When copper tin telluride (Cu$_{2}$SnTe$_{3}$) (Cmc2$_{1}$, #36) is calculated with PET-MAD-S 1.6 (machine-learned potential), the formation energy is -0.17 eV per atom. In the lab, Cu2SnTe3 (phase not stated) shows a formation enthalpy of -118.7 kJ/mol (298 K, EMF).
When Tl2MnSiS4 (I-42m) is calculated with r2SCAN+rVV10, the formation energy is -0.84 eV per atom.
When SrIrNiBiSb (P4/nmm) is calculated with LDA (remark: doubtful: it includes the strain energy of another functional's geometry), the formation energy is -0.41 eV per atom.
We ran WC on strontium palladium oxide (SrPd$_{4}$O$_{8}$) (R$\bar{3}$m, #166) (remark: doubtful: it includes the strain energy of another functional's geometry) and found that its formation energy is -0.87 eV per atom.
We ran r2SCAN+D3(BJ) on ruthenium sulfide (RuS$_{4}$) (C2/c, #15) and found that its formation energy is 0.07 eV per atom.
When Zr$_{3}$VCN$_{3}$ (P4/mmm, #123) is calculated with PBEsol (remark: not the ground state), the formation energy is -1.44 eV per atom.
When potassium silver oxide (KAgO$_{2}$) (Cmcm, #63) is calculated with SevenNet-l3i5 (machine-learned potential), the formation energy is -0.69 eV per atom.
We ran r2SCAN+D3(BJ) on C$_{4}$H$_{4}$I$_{2}$ZnN$_{2}$ (Imma, #74) (remark: doubtful: it includes the strain energy of another functional's geometry) and found that its formation energy is -0.17 eV per atom.
When InTaNi$_{2}$ intermetallic (P4/mmm, #123) is calculated with r2SCAN+rVV10, the formation energy is -0.19 eV per atom.
We ran TPSS on SrRhO$_{6}$I (P312, #149) (remark: doubtful: it includes the strain energy of another functional's geometry) and found that its formation energy is -1.18 eV per atom.
We ran PBEsol on Mn$_{4}$Fe$_{2}$PtNi$_{3}$ intermetallic (P4mm, #99) and found that its formation energy is 0.05 eV per atom.
We ran PET-OMat-S (machine-learned potential) on Ba2Pd3As3 (Immm) and found that its formation energy is -0.82 eV per atom.
When In$_{4}$SiO$_{8}$ (C2/m, #12) is calculated with MACE-MPA-0 (machine-learned potential), the formation energy is -1.83 eV per atom.
When Pd$_{8}$InSn$_{2}$ intermetallic (C2/m, #12) is calculated with rev-vdW-DF2 (remark: doubtful: it includes the strain energy of another functional's geometry), the formation energy is -0.45 eV per atom.
We ran SCAN on V2Cr2C3 (C2/m) (remark: doubtful: it includes the strain energy of another functional's geometry) and found that its formation energy is -0.36 eV per atom.
We ran SCAN on Fe$_{5}$Pb intermetallic (P$\bar{3}$m1, #164) (remark: doubtful: it includes the strain energy of another functional's geometry) and found that its formation energy is 0.19 eV per atom.
When La$_{2}$PAs (Imma, #74) is calculated with BEEF-vdW (remark: doubtful: it includes the strain energy of another functional's geometry), the formation energy is -1.57 eV per atom.
We ran BEEF-vdW on cobalt nickel germanide (Co$_{3}$NiGe$_{4}$) (C2/m, #12) (remark: doubtful: it includes the strain energy of another functional's geometry) and found that its formation energy is -0.15 eV per atom.
When Ba$_{3}$Ag$_{3}$Cd$_{2}$InGe$_{6}$ (F222, #22) is calculated with PBEsol, the formation energy is -0.40 eV per atom.
When calcium copper arsenide (CaCuAs) (P$\bar{6}$2m, #189) is calculated with PBEsol, the formation energy is -0.75 eV per atom.
When cerium ruthenium bismuth oxide (CeRuBiO) (P4/nmm, #129) is calculated with PBEsol, the formation energy is -1.39 eV per atom.
We ran PET-MAD-S 1.6 (machine-learned potential) on K$_{2}$N$_{2}$F (C2/m, #12) and found that its formation energy is -1.30 eV per atom.
When gold germanide (Au$_{3}$Ge) (Pmmn, #59) is calculated with HSE06 (remark: doubtful: it includes the strain energy of another functional's geometry), the formation energy is 0.09 eV per atom.
We ran WC on Pd$_{2}$CuSn intermetallic (Pmma, #51) (remark: doubtful: it includes the strain energy of another functional's geometry) and found that its formation energy is -0.32 eV per atom.